Calculated properties

PdNi$_{3}$Se$_{6}$ (space group R3)
functional: DFT-r2SCAN
electronic density of states near the Fermi level (within about 0.4 eV): 0.553 states/eV per atom

Fe$_{4}$ZnGaC$_{2}$ (space group P$\bar{6}$m2), neutral antisite iron on the zinc sublattice, 32 atoms per supercell
functional: DFT-PBEsol
electronic density of states near the Fermi level (within about 0.4 eV): 0.750 states/eV per atom
spin polarisation near the Fermi level: -51.57 %
total spin magnetic moment of the cell: 20.4 Bohr magnetons
largest on-site spin moment: 2.883 Bohr magnetons

TaWC (space group P-3m1), Nb substituting for Ta (site 2 of 2), 25% Nb
functional: DFT-PBEsol
electronic density of states near the Fermi level (within about 0.4 eV): 0.358 states/eV per atom

Ti$_{6}$ZnSn (space group Pm$\bar{3}$), neutral interstitial hydrogen atom, 32 atoms per supercell
functional: DFT-PBEsol
electronic density of states near the Fermi level (within about 0.4 eV): 1.279 states/eV per atom

Ta$_{2}$MoSi$_{2}$ (space group P4/mbm)
functional: r²SCAN-L
electronic density of states near the Fermi level (within about 0.4 eV): 0.576 states/eV per atom

MnPd$_{14}$Au (space group P4/mmm), neutral missing palladium atom (site 2 of 5), 32 atoms per supercell
functional: DFT-PBEsol
electronic density of states near the Fermi level (within about 0.4 eV): 1.355 states/eV per atom
spin polarisation near the Fermi level: 2.92 %
total spin magnetic moment of the cell: 11.33 Bohr magnetons
largest on-site spin moment: 4.049 Bohr magnetons

Pd$_{6}$AgAlGa (space group Fmm2)
functional: DFT-PBEsol
electronic density of states near the Fermi level (within about 0.4 eV): 0.376 states/eV per atom
modulus of rigidity (Hill average): 49.91 GPa
modulus of elasticity (Hill average): 136.8 GPa
Γ-point frequency of the computational cell's topmost phonon branch: 274.8 cm^-1
formation energy referenced to the Fmmm phases of Pd$_{6}$AgAl$_{2}$ and Pd$_{6}$AgGa$_{2}$: 0.222 meV/atom
Hill-averaged Poisson ratio: 0.371

cubic triiron tetraoxide, carbon-for-oxygen substitution, 1 out of 16
functional: DFT-r2SCAN
electronic density of states near the Fermi level (within about 0.4 eV): 0.422 states/eV per atom
spin polarisation near the Fermi level: -98.25 %
total spin magnetic moment of the cell: 52 Bohr magnetons
largest on-site spin moment: 3.985 Bohr magnetons

Ba$_{2}$SnBiO$_{6}$ (space group Fm$\bar{3}$m), neutral missing tin atom, 40 atoms per supercell
functional: DFT-HSE06
electronic density of states near the Fermi level (within about 0.4 eV): 0.000 states/eV per atom

LaPt$_{4}$Zn (space group F$\bar{4}$3m)
functional: HISS
electronic density of states near the Fermi level (within about 0.4 eV): 0.272 states/eV per atom

Sn$_{3}$PtS$_{5}$Te$_{3}$ (space group Cm), neutral missing tin atom (site 3 of 3), 24 atoms per supercell
functional: rVV10
electronic density of states near the Fermi level (within about 0.4 eV): 0.269 states/eV per atom

InNb$_{4}$SiC$_{2}$ (space group P$\bar{6}$m2), neutral native niobium interstitial, 32-atom supercell
functional: DFT-r2SCAN
electronic density of states near the Fermi level (within about 0.4 eV): 0.401 states/eV per atom

V4C2Si (space group Cmcm), Sb substituting for Si, 1 in 6
functional: DFT-PBEsol
electronic density of states near the Fermi level (within about 0.4 eV): 0.626 states/eV per atom

Pd5AuIn4 (space group P4/mmm), neutral Pd-on-Au antisite, 40-atom cell
functional: DFT-PBEsol
electronic density of states near the Fermi level (within about 0.4 eV): 0.346 states/eV per atom

CrWN$_{2}$ (space group Cm), copper-for-chromium substitution, 1 out of 8
functional: DFT-PBEsol
electronic density of states near the Fermi level (within about 0.4 eV): 0.410 states/eV per atom
spin polarisation near the Fermi level: -2.75 %
total spin magnetic moment of the cell: 2.536 Bohr magnetons
largest on-site spin moment: 2.190 Bohr magnetons

CaPt$_{4}$Al$_{6}$ (space group P$\bar{6}$m2), neutral antisite aluminum on the platinum sublattice (10-fold site), 66 atoms per supercell
functional: DFT-r2SCAN
electronic density of states near the Fermi level (within about 0.4 eV): 0.327 states/eV per atom

Fe$_{2}$Ir$_{9}$Rh (space group P4/mmm), neutral missing rhodium atom, 48 atoms per supercell
functional: MS0
electronic density of states near the Fermi level (within about 0.4 eV): 1.006 states/eV per atom
spin polarisation near the Fermi level: 17.37 %
largest on-site spin moment: 3.064 Bohr magnetons

HfPdIn (space group P31m)
functional: r²SCAN+SOC
electronic density of states near the Fermi level (within about 0.4 eV): 0.432 states/eV per atom

Mo$_{4}$As$_{3}$P (space group Pm)
functional: OFR2
remark: doubtful: the average over energy may be far from the value at the Fermi level itself, and can even change the other way
electronic density of states near the Fermi level (within about 0.4 eV): 0.639 states/eV per atom

MnAu$_{5}$In (space group P4/mmm), magnesium-for-indium substitution, 1 out of 4
functional: HISS
electronic density of states near the Fermi level (within about 0.4 eV): 0.269 states/eV per atom
spin polarisation near the Fermi level: -4.31 %
total spin magnetic moment of the cell: 19.28 Bohr magnetons
largest on-site spin moment: 4.664 Bohr magnetons

Co$_{4}$GaSe$_{8}$ (space group I$\bar{4}$m2), tellurium-for-selenium substitution (4-fold site), 1 out of 16
functional: DFT-PBEsol
electronic density of states near the Fermi level (within about 0.4 eV): 0.566 states/eV per atom

Pd3Se8 (space group R-3)
functional: DFT-r2SCAN
electronic density of states near the Fermi level (within about 0.4 eV): 0.547 states/eV per atom

TaNiSi (space group F$\bar{4}$3m)
functional: DFT-r2SCAN
electronic density of states near the Fermi level (within about 0.4 eV): 0.712 states/eV per atom

Mg$_{2}$ZrRh (space group F$\bar{4}$3m)
functional: rMGGAC
electronic density of states near the Fermi level (within about 0.4 eV): 0.820 states/eV per atom

CrPt$_{6}$Ga (space group P4/mmm)
functional: BEEF-vdW
electronic density of states near the Fermi level (within about 0.4 eV): 0.947 states/eV per atom
spin polarisation near the Fermi level: 41.41 %
largest on-site spin moment: 2.836 Bohr magnetons

Sr$_{3}$Ta$_{2}$TiO$_{9}$ (space group P$\bar{3}$m1), neutral missing strontium atom (site 1 of 2), 45 atoms per supercell
functional: DFT-r2SCAN
electronic density of states near the Fermi level (within about 0.4 eV): 0.211 states/eV per atom

Ge7Si5C4 (space group P1)
functional: v2-sregTM
electronic density of states near the Fermi level (within about 0.4 eV): 0.148 states/eV per atom

Nb$_{3}$WO$_{6}$ (space group P1), neutral interstitial hydrogen atom, 30 atoms per supercell
functional: DFT-HSE06
remark: doubtful: the cells may differ in a second way, such as a distortion that only some of them made, so their differences needn't come from the stated change
electronic density of states near the Fermi level (within about 0.4 eV): 0.183 states/eV per atom

V$_{6}$RuPd (space group Pm$\bar{3}$)
functional: MS-PBEl
electronic density of states near the Fermi level (within about 0.4 eV): 0.896 states/eV per atom

Hf$_{3}$Pt$_{4}$Si$_{4}$ (space group C2/m), gallium-for-silicon substitution (next to 3 Hf and 6 Pt), 1 out of 12
functional: r²SCAN+D3(BJ)+SOC
electronic density of states near the Fermi level (within about 0.4 eV): 0.311 states/eV per atom

MgPd3Au3 (space group P63/m), Cu substituting for Pd, 1 in 12
functional: DFT-HSE06
electronic density of states near the Fermi level (within about 0.4 eV): 0.246 states/eV per atom

Y$_{2}$Pt$_{3}$AgGe$_{4}$ (space group P$\bar{4}$m2), neutral antisite platinum on the yttrium sublattice, 30 atoms per supercell
functional: rMS-RPBEl
electronic density of states near the Fermi level (within about 0.4 eV): 0.415 states/eV per atom